r2SCAN+D3(BJ) predicts that the AlCuIrRu(110) surface [No. 99] (6.1 Å film) has a work function of 4.93 eV.

r2SCAN gives the IrFeTi2(110) surface [No. 225] (6.4 Å film) (remark: doubtful) a work function of 4.44 eV.